subsurface interstitial O under the Si-terminated C49-TiSi2(021) surface, axes a < c < b, the most weakly bound atom of an adsorbed layer of 4.9 O atoms/nm² (4 per cell), with the others left on the surface, most stable site up to 2.37 Å deep by RPBE on rescaled rev-vdW-DF2 geometries (remark: the same calculation in rev-vdW-DF2 missed its lab check on pure metals; the real surface would probably be partly covered by its own adatoms) -> energy with respect to surface-adsorbed O 1.97 eV